PBEsol+D3 run on Kr (space group Fm3̄m, no. 225), at 1.5 GPa finished: CBM effective mass = 0.39 m0 [experimental value: Kr (solid, Fm-3m) at ambient pressure: electron mass = 0.5 m_e (from Wannier series of methyl iodide impurity, impurity absorption spectra)]
DFT-r2SCAN run on SrWO₄ (space group I4₁/amd, no. 141), on the lattice of BaWO4 finished: isotropic shear modulus μ (Hill approximation) = 17.18 GPa, polycrystalline Young's modulus (Hill) = 43.07 GPa, stiffness matrix element C11 = 53.99 GPa, stiffness matrix element C12 = 4.47 GPa, stiffness matrix element C13 = 19.45 GPa
r2SCAN+D3(BJ) run on C8H6S2 (space group P21/c), +1.2% shear strain between [001] and [010] finished: minimum optical phonon frequency ω_min at the Γ point (imaginary modes negative) = 35.97 1/cm
GFN1-xTB (tight binding) run on Ga₂PAs (space group P3̄m1, no. 164) finished: volume per atom = 19.3 Å^3/atom
Stillinger-Weber (force field) run on Zn₃SeTe₂ (space group C222, no. 21), +1.5% biaxial strain in the (001) plane, other dimensions held (remark: doubtful: it relaxed to a cell whose proportions differ from the given one's by over 8%) finished: E_strain = 5.306 meV/atom, average of the two in-plane principal stresses (tension taken as positive) = 2.152 GPa
TPSS run on AgCu₅Sn₂ (space group Pmm2, no. 25) finished: density of states N(E) averaged over approximately EF ± 0.2 eV = 0.249 states/eV per atom
DFT (LDA) run on In₄SnSe₄ (space group Pa3̄, no. 205) finished: CBM effective mass = 0.10 m0
MACE-MPA-0 (machine-learned potential) run on Au6Pt5 (space group Immm) (remark: doubtful: it relaxed to a cell whose proportions differ from the given one's by over 8%) finished: bulk elastic modulus = 150 GPa